## HfTiIr2Co2Zn2 (P-4m2), neutral Ir vacancy, 32-atom cell
DFT-PBEsol results
near-Fermi-level density of states (DOS, window half-width ≈ 0.4 eV): 0.425 states/eV per atom

## MnCu3Al6 (No. 156), Ni atom occupying an Al lattice site (site 3 of 6), 1 out of 24
DFT-PBEsol results
near-Fermi-level density of states (DOS, window half-width ≈ 0.4 eV): 0.392 states/eV per atom
spin polarization ratio near the Fermi energy: -36.62 %
net spin magnetization integrated over the cell: 6.375 Bohr magnetons
largest local magnetic moment (spin contribution): 1.758 Bohr magnetons